amorphous SiO₂ with 4.1 OH per 100 Å² of surface, tetrakis(dimethylamido)hafnium adsorbed on a full inhibitor layer of 2,2,6,6-tetramethyl-3,5-heptanedione (enol) (bound by Hthd + OH* → C11H19O2* + H2O; 1.4 per nm²), less one molecule per cell,, A = 1.45 nm² per cell; transition-state theory on r²SCAN+rVV10 (remark: not checked against measurements; one patch of a glass that a learned potential made; the slab has a lower form; with estimated vibrations); Arrhenius activation energy of molecular desorption (250 °C) 1.07 eV; log10 of the prefactor of molecular desorption in s⁻¹ (250 °C) 22.3; log10 of the rate constant of molecular desorption in s⁻¹ (150 °C) 9.5; log10 of the rate constant of molecular desorption in s⁻¹ (250 °C) 12.0
amorphous Si3N4 with 4.3 NH2 and 4.3 NH per nm², carrying the product of N-H* + Ru(C6H6)(chd) → N-Ru(C6H6)(chd·H)*, H2 adsorbed, A = 1.16 nm² per cell; transition-state theory on HSE06-D3(BJ)//r²SCAN+rVV10 (remark: not checked against measurements; one patch of a glass that a learned potential made; the precursor's own reaction is doubtful; the slab has a lower form); Arrhenius activation energy of molecular desorption (250 °C) 0.06 eV; log10 of the rate constant of molecular desorption in s⁻¹ (150 °C) 12.2; log10 of the rate constant of molecular desorption in s⁻¹ (250 °C) 12.4; log10 of the rate constant of molecular desorption in s⁻¹ (350 °C) 12.5; log10 of the rate constant of molecular desorption in s⁻¹ (450 °C) 12.5
amorphous HfO₂ with 6.7 OH per 100 Å² of surface, trichloro(cyclopentadienyl)hafnium adsorbed on a full inhibitor layer of bis(dimethylamino)dimethylsilane (bound by SiMe2(NMe2)2 + H* → SiC4H12N* + C2H7N; 1.7 per nm²), less one molecule per cell,, A = 1.19 nm² per cell; transition-state theory on HSE06-D3(BJ)//r²SCAN+rVV10 (remark: not checked against measurements; one patch of a glass that a learned potential made; with estimated vibrations); Arrhenius activation energy of molecular desorption (250 °C) 1.56 eV; log10 of the rate constant of molecular desorption in s⁻¹ (150 °C) 1.2; log10 of the rate constant of molecular desorption in s⁻¹ (250 °C) 4.8; log10 of the rate constant of molecular desorption in s⁻¹ (350 °C) 7.2
Cu (111), bare, 2,2,6,6-tetramethyl-3,5-heptanedione (enol) adsorbed, A = 1.48 nm² per cell; transition-state theory on optB88-vdW//r²SCAN+rVV10 (remark: not checked against measurements); Arrhenius activation energy of molecular desorption (250 °C) 0.87 eV; log10 of the rate constant of molecular desorption in s⁻¹ (150 °C) 6.7; log10 of the rate constant of molecular desorption in s⁻¹ (250 °C) 8.7; log10 of the rate constant of molecular desorption in s⁻¹ (350 °C) 10.1; log10 of the rate constant of molecular desorption in s⁻¹ (450 °C) 11.0
Mo (110), bare, MoO2Cl2 adsorbed on a full inhibitor layer of aniline (bound by aniline → C6H6N* + ½ H2; 2.6 per nm²), less one molecule per cell,, A = 1.54 nm² per cell; transition-state theory on rev-vdW-DF2//r²SCAN+rVV10 (remark: not checked against measurements; with estimated vibrations); Arrhenius activation energy of molecular desorption (400 °C) 4.99 eV; log10 of the rate constant of molecular desorption in s⁻¹ (250 °C) -29.9; log10 of the rate constant of molecular desorption in s⁻¹ (400 °C) -19.2; log10 of the rate constant of molecular desorption in s⁻¹ (550 °C) -12.4
amorphous Al₂O₃ with 7.2 OH per 100 Å² of surface, MoO2Cl2 adsorbed on a full inhibitor layer of benzenethiol (bound by PhSH + OH* → C6H5S* + H2O; 2.7 per nm²), less one molecule per cell,, A = 1.11 nm² per cell; transition-state theory on HSE06-D3(BJ)//r²SCAN+rVV10 (remark: not checked against measurements; one patch of a glass that a learned potential made; the slab has a lower form; with estimated vibrations); Arrhenius activation energy of molecular desorption (400 °C) 1.28 eV; log10 of the rate constant of molecular desorption in s⁻¹ (250 °C) 4.9; log10 of the rate constant of molecular desorption in s⁻¹ (400 °C) 7.7; log10 of the rate constant of molecular desorption in s⁻¹ (550 °C) 9.4
Ru (0001), bare, bis(ethylcyclopentadienyl)ruthenium adsorbed on a full inhibitor layer of C6H6 (bound by C6H6 → C6H6*; 2.5 per nm²), A = 1.57 nm² per cell; transition-state theory on optB88-vdW//r²SCAN+rVV10 (remark: not checked against measurements; with estimated vibrations); Arrhenius activation energy of molecular desorption (250 °C) 0.84 eV; log10 of the rate constant of molecular desorption in s⁻¹ (150 °C) 8.2; log10 of the rate constant of molecular desorption in s⁻¹ (250 °C) 10.2; log10 of the rate constant of molecular desorption in s⁻¹ (350 °C) 11.4
O-terminated TiN(111) with 1 ML O on the sites of the next N layer and H on 1/3 of the O atoms, tetrakis(dimethylamido)hafnium adsorbed on a full inhibitor layer of trimethoxy(propyl)silane (bound by Si(nPr)(OMe)3 + H* → SiC5H13O2* + CH4O; 1.8 per nm²), A = 1.62 nm² per cell; transition-state theory on rev-vdW-DF2//r²SCAN+rVV10 (remark: not checked against measurements; with estimated vibrations); Arrhenius activation energy of molecular desorption (250 °C) 0.68 eV; log10 of the rate constant of molecular desorption in s⁻¹ (150 °C) 10.9; log10 of the rate constant of molecular desorption in s⁻¹ (250 °C) 12.5
amorphous WO3 with 4.1 OH per nm² (a model of tungsten's native oxide), MoO2Cl2 adsorbed on a full inhibitor layer of butanethiol (bound by BuSH + OH* → C4H9S* + H2O; 4.1 per nm²), less one molecule per cell,, 1.46 nm² cell; transition-state theory on optB88-vdW//r²SCAN+rVV10 (remark: not checked against measurements; one patch of a glass that a learned potential made; with estimated vibrations); Arrhenius activation energy of molecular desorption (400 °C) 0.96 eV; log10 of the rate constant of molecular desorption in s⁻¹ (250 °C) 8.7; log10 of the rate constant of molecular desorption in s⁻¹ (400 °C) 10.8; log10 of the rate constant of molecular desorption in s⁻¹ (550 °C) 12.1
hydroxylated m-ZrO₂(1̄11), bridging OH coverage 4.5 nm⁻², MoO2Cl2 adsorbed on a full inhibitor layer of trimethoxy(propyl)silane (bound by Si(nPr)(OMe)3 + H* → SiC5H13O2* + CH4O; 2.3 per nm²), less one molecule per cell,, A = 1.33 nm² per cell; transition-state theory on rev-vdW-DF2//r²SCAN+rVV10 (remark: not checked against measurements; with estimated vibrations); Arrhenius activation energy of molecular desorption (400 °C) 2.01 eV; log10 of the rate constant of molecular desorption in s⁻¹ (250 °C) -0.7; log10 of the rate constant of molecular desorption in s⁻¹ (400 °C) 3.6; log10 of the rate constant of molecular desorption in s⁻¹ (550 °C) 6.4
W (110), bare, bis(ethylbenzene)molybdenum adsorbed on a full inhibitor layer of acetic acid (bound by AcOH → C2H3O2* + ½ H2; 7.4 per nm²), A = 1.48 nm² per cell; transition-state theory on optB88-vdW//r²SCAN+rVV10 (remark: not checked against measurements; with estimated vibrations); Arrhenius activation energy of molecular desorption (250 °C) 0.82 eV; log10 of the rate constant of molecular desorption in s⁻¹ (150 °C) 8.7; log10 of the rate constant of molecular desorption in s⁻¹ (250 °C) 10.6; log10 of the rate constant of molecular desorption in s⁻¹ (350 °C) 11.8
bare C54-TiSi2(001), dichlorobis(cyclopentadienyl)hafnium adsorbed, 1.57 nm² cell; transition-state theory on rev-vdW-DF2//r²SCAN+rVV10 (remark: not checked against measurements; the adsorbed molecule has a nearly broken bond; the slab has a lower form); Arrhenius activation energy of molecular desorption (250 °C) 2.27 eV; log10 of the rate constant of molecular desorption in s⁻¹ (150 °C) -9.0; log10 of the rate constant of molecular desorption in s⁻¹ (250 °C) -3.8; log10 of the rate constant of molecular desorption in s⁻¹ (350 °C) -0.3; log10 of the rate constant of molecular desorption in s⁻¹ (450 °C) 2.2